the reaction Rh(CH2CHCHCH2)(Cp)* → Rh(CH2CHCCH2)(Cp)* + H* on Rh(211) was studied in harmonic transition-state theory on rev-vdW-DF2 (remark: this method missed its lab check on barriers), where its base-10 logarithm of the forward reaction rate constant in s⁻¹ at 200 °C equals 3.9, its base-10 logarithm of the forward reaction rate constant in s⁻¹ at 300 °C equals 5.4, its base-10 logarithm of the forward reaction rate constant in s⁻¹ at 400 °C equals 6.5, its log10(k$_{rev}$/s⁻¹) at 300 °C, per site at unit coverages equals -1.9 and its log10 of the reaction probability per incident gas molecule at 300 °C equals 0.0. The reaction OH(surface) + 1/2 F2(g) → F(surface) + 1/2 O2(g) + 1/2 H2(g) on OH-terminated a-InGaZnO$_{4}$ (rearranged) after substitution of F for 6.9 OH per nm² (surface unit cell of 1.16 nm²) was studied in HSE06//r2SCAN+rVV10 (remark: not checked against measurements; one patch of a glass that a learned potential made), where its ΔE$_{r}$ averaged over coverage from 0 to this value equals -0.46 eV. Within r2SCAN + T-matrix and Boltzmann transport, interstitial B in 4H-SiC [P63mc] (4H polytype, charge +1, no free-carrier scattering, 1e20 defects/cm³) (remark: this method missed its lab check on dopants that give free carriers; the defect's scattering is probably a little low) is found to have an average rate of phonon scattering by defects at 2 THz of 0.062 ns⁻¹, an average rate of phonon scattering by defects at 3 THz of 0.39 ns⁻¹, an average rate of phonon scattering by defects at 4 THz of 1.8 ns⁻¹, an average rate of phonon scattering by defects at 6 THz of 51 ns⁻¹, an average rate of phonon scattering by defects at 8 THz of 99 ns⁻¹ and an average rate of phonon scattering by defects at 12 THz of 110 ns⁻¹. the gas-phase electron-impact dissociative ionization e + BFI$_{2}$ → BFI⁺ + I + 2e was studied in PBE0-D3(BJ)//ωB97X-D3(BJ) (remark: not checked against measurements), where its thermodynamic threshold (T = 0 K) equals 10.90 eV. An O atom (bonded to 1 In, 2 Ga and 1 Zn; 3.45 Å from the defect) at an O vacancy holding one H (charge -1; as H on metal; the missing O was bonded to 1 Ga and 3 Zn; nearest metals Zn at 1.7 Å, Zn at 1.8 Å, Zn at 2.3 Å, Ga at 2.8 Å and In at 3.5 Å) in amorphous In-Ga-Zn oxide (In:Ga:Zn = 1:2:1) was studied in DFT-r2SCAN (remark: such values missed their lab check; a learned potential made the glass; metals trap two of the electrons, and in HSE06 such forms are almost never as stable as charge +1; the sign means little, as η is near 1), where its ¹⁷O quadrupole coupling C_Q (eQV_zz/h) equals -1.45 MHz and its quadrupolar asymmetry equals 0.92. Within transition-state theory on optB88-vdW//r2SCAN+rVV10, the reaction O-[C3H9Si]* + InMe3 → O-InMe2* + [C3H9Si]Me (InMe3 = trimethylindium) at a full inhibitor layer of (dimethylamino)trimethylsilane (bound by SiMe3(NMe2) + H* → SiC3H9* + C2H7N; 2.8 per nm²) on non-crystalline SiO$_{2}$ with 4.1 surface OH groups per square nanometer (in-plane cell area 1.45 nm², pressure of the gas 10 Pa) (remark: not checked against measurements; one patch of a glass that a learned potential made; the slab has a lower form; with estimated vibrations) is found to have a log10 of the rate constant from the adsorbed state in s⁻¹ at 250 °C of -11.4. Within ωB97M-V//ωB97X-D3(BJ), the breakup of the free negative ion YOF⁻ into YO⁻ and F fragments (remark: not checked against measurements) is found to have a D(0 K) of 5.81 eV. Within r2SCAN+rVV10, Al$_{0.75}$Sc$_{0.25}$N (wurtzite), Zr content 6.25% of cation sites, compensating cation vacancies 2.08% of cation sites ((0001) film, +2% biaxial strain, one Al$_{32}$Sc$_{12}$Zr$_{3}$N$_{48}$ SQS) is found to have an average effective coordination number of Al of 4.0, an average bond distance of Al to its bonded neighbors of 1.917 Å, an average effective coordination number of Sc of 4.2, an average bond distance of Sc to its bonded neighbors of 2.110 Å, an average effective coordination number of Zr of 4.5 and an average bond distance of Zr to its bonded neighbors of 2.118 Å. Within r2SCAN + transition-state theory with a kT/h prefactor, •Si≡(Ge,O,Si) dangling bond near the interface of the HfO$_{2}$/SiO$_{2}$/Si$_{0.5}$Ge$_{0.5}$(001) stack with the Si$_{0.5}$Ge$_{0.5}$ strained to Si (0.7 Å into the Si0.5Ge0.5 from interface 1, the upper (001) face of Si0.5Ge0.5 against SiO2, total charge 0, reaction: Si• + H2 → Si-H + H) (remark: one path at one site in one model; the released atom ends up bonded, not free; the same calculation in HSE06 missed its lab check) is found to have an order of magnitude, log10(k/s⁻¹), of the forward rate with zero-point vibrational energy correction at 125 °C of 3.4, an order of magnitude, log10(k/s⁻¹), of the forward rate with zero-point vibrational energy correction at 400 °C of 7.5, a base-10 logarithm of the reverse rate constant (s⁻¹) including zero-point energy at 125 °C of 6.4 and a base-10 logarithm of the reverse rate constant (s⁻¹) including zero-point energy at 400 °C of 9.3. Within LAK on r2SCAN geometries, an O atom (bonded to 3 In; 3.30 Å from the defect) at an O vacancy holding one H (charge +1; as H on metal; the missing O was bonded to 2 In and 1 Ga; nearest metals In at 2.0 Å, In at 2.1 Å, Ga at 2.8 Å, In at 3.1 Å and Ga at 3.2 Å) in indium gallium oxide (amorphous, 2 In per 1 Ga) (remark: such values missed their lab check; a learned potential made the glass; includes a lasting rearrangement of the glass) is found to have a ¹⁷O quadrupole coupling C_Q (eQV_zz/h) of 5.96 MHz. the reaction WCl$_{6}$* + SiCl$_{3}$* → WCl$_{5}$* + SiCl$_{4}$* on the Si-terminated tetragonal WSi$_{2}$(112) surface was studied in rev-vdW-DF2 (remark: this method puts whole depositions too far uphill), where its ΔE$_{r}$ (each adsorbed species calculated separately) equals -0.08 eV. A C atom (bonded to 3 F and C; C-F 1.33 to 1.39 Å, C-C 1.50 Å) of intact adsorbed hexafluoroacetylacetone (enol) on bare W(110) slab (adsorbed at a surface density of 0.88 × 10¹⁴ per cm²) was studied in r2SCAN ΔSCF on r2SCAN+rVV10 geometries (remark: its lab check passed, but had no case like this), where its C 1s BE (vs. E$_{F}$, one-point calibration to experiment) equals 291.71 eV. oxygen vacancy (V_O) in amorphous indium gallium zinc oxide with In:Ga:Zn = 1:1:2 (simulation cell of 162 atoms, sample ID 1) was studied in DFT-r2SCAN (remark: a learned potential made the glass; not checked against measurements), where its mean energy over all O sites relative to the most stable form found, charge +2, each only locally relaxed equals 1.72 eV and its standard deviation of the energy among all O sites at charge state +2 after local relaxation only equals 0.68 eV. The initial uptake of bis(ethylcyclopentadienyl)ruthenium after the inhibitor benzenethiol (100 Pa; a layer with a one-molecule gap in each cell wherever it stays) on bare Cu(111) against SiOCH (modelled by methylated amorphous SiO$_{2}$ with 2.8 Si-CH$_{3}$ and 1.4 OH per nm²) (gas-phase precursor at a pressure of 10 Pa) was studied in transition-state theory on r2SCAN+rVV10 (no better than guessing on published processes) (remark: this method missed its lab check on sticking probabilities; first steps on ideal surfaces, not a film's selectivity; one patch of a glass that a learned potential made; the slab may have a lower form; this approach missed its lab check on selectivity; uptake on Cu(111) may be too high; uptake on SiOCH may be too high), where its lg of the substrate-to-substrate uptake rate ratio, Cu(111) divided by SiOCH, T = 250 °C equals -5.1 and its lg of the substrate-to-substrate uptake rate ratio, Cu(111) divided by SiOCH, T = 350 °C equals -5.0. Within DFT-PBEsol, wz-ZnO:Li,In with 8.33% Li and 8.33% In as percentages of all cation sites (zero pressure, single Zn$_{40}$Li$_{4}$In$_{4}$O$_{48}$ SQS realization, uniform (no nucleation or domain walls) switching through the layered hexagonal structure) (remark: not checked against measurements) is found to have a ferroelectric switching barrier of 78.7 meV per formula unit, an E$_{reversed}$ − E$_{initial}$ (dopants fixed in place) of 0.8 meV per formula unit and a P$_{sp}$ (half the switching charge along c) of 79.9 μC/cm². Aluminum-site gold in cubic ruthenium aluminide (RuAl) [Pm$\bar{3}$m, cubic] was studied in optB86b-vdW on r2SCAN geometries (remark: not checked against measurements), where its Au impurity formation energy, referenced to bulk Au and bulk Al equals 2.65 eV. Within DD-PBE0 on HSE06 geometries, a pair made of arsenic-site nitrogen and a gallium monovacancy in zinc-blende gallium arsenide (charge -2, spin 1/2, about C1 symmetry, nucleus: As with 4 Ga at 2.45 to 2.50 Å, 7.71 Å from the atom with the most spin) is found to have a ⁷⁵As nuclear quadrupole coupling constant of 12.5 MHz and a net unpaired spin inside the atomic Voronoi polyhedron of 0.036 electrons. one Ne atom on free-standing monolayer h-BN with a divacancy was studied in transition-state theory on RPBE-D3(0) on r2SCAN+rVV10 geometries (remark: not checked against measurements; bonds of the sheet break open; rough, by a factor of ten or more; no tunnelling), where its log10 of the number of permeation-barrier crossings per pore per second from feed gas at 1 bar and 25 °C equals -51.7 and its log10 of the number of permeation-barrier crossings per pore per second from feed gas at 1 bar and 400 °C equals -19.3. O-vacancy defect near the interface of an amorphous SiO$_{2}$ film on amorphous InGaZnO$_{4}$ (site with 1 Ga, 1 In and 1 Zn neighbors in amorphous InGaZnO$_{4}$, 3.1 Å away from interface 2) was studied in DFT-HSE06 (remark: one site in one model; a metastable level; the glass itself may hold the carrier; not converged with the cell's size; a lower structure may be missing; this method missed its lab check; includes rebonding), where its Franck–Condon (vertical) transition level from charge +1 to +2, above E$_{v}$ of a-InGaZnO$_{4}$ equals 1.02 eV, its ionic relaxation energy in charge state +2 after a vertical transition from charge state +1 equals 1.42 eV and its ΔQ (+2/+1) equals 8.9 amu^½ Å. Within a mean-field microkinetic model on r2SCAN+rVV10//rev-vdW-DF2 (worse than guessing on published processes), AB-type thermal ALD of Ir on Ir(111) (A = Ir(EtCp)(CO)2, B = N$_{2}$O) (doses: 10 Pa for 2 s then 100 Pa for 10 s, with 5 s purges) (remark: this model missed its lab check; the precursor already loosens a ligand as it lands; the model has no sink for the precursor's carbon, so any that stays limits growth; near this end, growth that counts as self-limited may still rise with the dose) is found to have a lower limit of the ALD temperature window (scanned from 50 to 400 °C) of 350 °C. [Al(C$_{4}$H$_{3}$O$_{6}$)(H$_{2}$O)$_{3}$] in water (octahedral, singlet, ligand bound by 1 alcohol O and 2 carboxyl O, protonated at alcohol O; ligand, in any protonation state: L-tartrate) was studied in B3LYP-D4/C-PCM with no outer waters, where its r(O–H) for the most positive H equals 0.972 Å, its vibrational ZPE equals 413.4 kJ mol⁻¹ and its Al coordination number equals 6. Within DFT (LDA), wz-GaN:Ca,Sn with 16.7% Ca and 16.7% Sn as percentages of all cation sites (fully relaxed, single Ga$_{32}$Ca$_{8}$Sn$_{8}$N$_{48}$ SQS, single domain) (remark: not checked against measurements; the gap is narrow, which makes responses unsure) is found to have an elastic constant C$_{11}$ of 258 GPa, an elastic constant C$_{12}$ of 119 GPa, an elastic constant C$_{13}$ of 103 GPa, an elastic constant C$_{33}$ of 258 GPa and an elastic constant C$_{44}$ of 66 GPa. Within rev-vdW-DF2, the reaction SiI3CH3* → SiI2CH3* + I* on Cu(111) is found to have a Si-I separation at the saddle point for the dissociating bond of 2.72 Å, an imaginary frequency of the transition state (magnitude, rigid slab) of 52 cm-1, a transition-state net Bader charge of the adsorbate of -0.14 e and a ZPVE correction to the forward barrier height of -0.03 eV. Within PBE0-D3(BJ)//ωB97X-D3(BJ), the gas-phase ion-pair formation e⁻ + GeH2(NMe3) → GeH2⁻ + NMe3⁺ + e⁻ (remark: not checked against measurements) is found to have a thermodynamic threshold (T = 0 K) of 7.62 eV. Within scalar-relativistic r2SCAN, an isolated neutral Si–Rb atom pair (lowest-lying state found, unrestricted orbitals) is found to have an expectation value of the total spin-squared operator S² at r = 0.2 Å of 0.75, an expectation value of the total spin-squared operator S² at r = 0.25 Å of 3.76, an expectation value of the total spin-squared operator S² at r = 0.3 Å of 3.76, an expectation value of the total spin-squared operator S² at r = 0.35 Å of 3.76, an expectation value of the total spin-squared operator S² at r = 0.4 Å of 3.76 and an expectation value of the total spin-squared operator S² at r = 0.45 Å of 3.76. Interstitial Si in Ni2Si [Pnma] was studied in r2SCAN + transition-state theory with r2SCAN vibrations (remark: this method missed its lab check on diffusion in compounds; its lowest form is Si on Ni's site plus Ni interstitial), where its log10 D$_{d}$ ∥ c (defect diffusivity in cm²/s, T = 300 °C) equals -9.5. O$_{2}$ adsorbed on Ru(0001) already carrying 5.9 O adatoms per square nanometre (1.02 nm² surface supercell) was studied in optB88-vdW//rev-vdW-DF2 (remark: the same calculation in rev-vdW-DF2 missed its lab check on clean surfaces), where its energy of adsorption (negative = exothermic) equals -1.97 eV. wurtzite-structure AlN with 8.33% of its cation sites occupied by Lu ((0001) film, +2% biaxial strain, one Al$_{44}$Lu$_{4}$N$_{48}$ SQS) was studied in DFT (LDA) (remark: not checked against measurements), where its static dielectric constant perpendicular to c at fixed strain equals 8.84 and its low-frequency dielectric constant for E ∥ c, clamped cell equals 11.04. CH$_{2}$NH(ads) on Ni(111) was studied in optB88-vdW//rev-vdW-DF2 (remark: the same calculation in rev-vdW-DF2 missed its lab check), where its energy of adsorption (negative = exothermic) equals -1.24 eV and its formation energy referenced to gas-phase CH$_{4}$, NH$_{3}$ and H$_{2}$ equals 1.11 eV. Within DFT-HSE06, free-standing 2H-MoS$_{2}$ monolayer containing Nb_Mo beside V_S is found to have a preferred charge state when the Fermi level lies at the middle of the band gap of -1 e, a highest thermodynamically stable charge state of 0.00 e and a most negative stable charge state of -1 e. Within ωB97M(2)//PBE0-D3(BJ), the gas-phase reaction TaCl4(NiPr2) → TaHCl4 + iPrN=CMe2 (remark: not checked against measurements) is found to have a molar enthalpy of reaction, Δ_rH_m, at 298 K of 196.3 kJ mol⁻¹. Within r2SCAN+rVV10, a substrate-free Hf$_{0.5}$Zr$_{0.5}$O$_{2}$ film with a thickness of 8 cation layers, cut parallel to the (001) plane of the polar Pca21 crystal (polar axis: c, cation order: alternating Hf/Zr planes, in-plane lattice: relaxed, areas: as cut, adsorbates: none, face labels: by as-cut polarization) (remark: not checked against measurements; the film left that phase as it relaxed, and what it became depends on the search) is found to have an average cation Bader charge in cation layer 7 (counted from the positive polar surface) of 2.64 e and an average cation Bader charge in cation layer 8 (counted from the positive polar surface) of 2.61 e.